First-principles data

gaseous AlH(OMe), name: hydrido(methoxo)aluminium | binary-encounter-Bethe (BEB) theory on G0W0 levels//ωB97X-D3(BJ) (remark: not checked against measurements) | Maxwellian-averaged ionization rate coefficient at an electron temperature of 2 eV: 4.4e-16 m³/s | Maxwellian-averaged ionization rate coefficient at an electron temperature of 3 eV: 2.8e-15 m³/s | Maxwellian-averaged ionization rate coefficient at an electron temperature of 5 eV: 1.5e-14 m³/s | Maxwellian-averaged ionization rate coefficient at an electron temperature of 10 eV: 6.7e-14 m³/s